DFT results

PET-OMAD-S (machine-learned potential) predicts that a neutral missing Si atom (V$_{\mathrm{Si}}$) (site 3 of 4) in Si$_7$C [P$\bar{4}$m2] (C-rich environment, 32 atoms per supercell) has a defect formation energy of 2.6 eV. DFT-PBEsol predicts that a neutral P interstitial (P$_{\mathrm{i}}$) in AlGa$_3$PAs$_2$Sb [P1] (32-atom host supercell, chemical potentials taken from the elemental phases) has a defect formation energy of 2.3 eV.